First-principles data

formula	system	functional	maximum Co-P bond length within the adsorbate [angstrom]	maximum F-P bond length within the adsorbate [angstrom]	Co–H bond length in the adsorbate [angstrom]
CoH(PF3)4 adsorbed on Si-terminated CoSi2(111) precovered with 6.1 Si per nm²	1.49 nm² cell	rev-vdW-DF2	2.07	1.58	1.50